Crystal & Method & Remark & Barrier height ΦBn [eV] & Barrier height ΦBp [eV] \\
\hline
YAs/Si(100) & r²SCAN with HSE06 band edges & this method failed its lab check & 0.22 & 0.90 \\